r2SCAN with half a core hole run on amorphous InGaZnO4 generated with a cooling rate of 3 K/ps, O atom (neighbours Ga at 1.82 Å (which has 4 O), Zn at 1.89 Å (3 O), In at 2.23 Å (6 O); 2.67 Å from the defect) at an O vacancy (charge 0; the missing O was bonded to 1 Ga and 2 Zn; nearest metals Zn at 1.5 Å, Ga at 1.7 Å, Zn at 1.9 Å, Zn at 3.2 Å and Zn at 3.5 Å), 1 eV broadening, energy scale calibrated to ZnO's measured peak (remark: not checked against measurements; a learned potential made the glass) finished: O K-edge XAS peak cross-section (1st of 2 peaks) = 1.28 Mb, σ_peak (O K-edge, 2nd of 2 peaks) = 0.51 Mb